Simulation summary

- Ba₄AsBrCl₄ in Cm, #8: hybrid DFT (HSE06) Br–neighbour distance averaged over the 4 closest atoms 3.305 Å, Cl–neighbour distance averaged over the 4 closest atoms 3.212 Å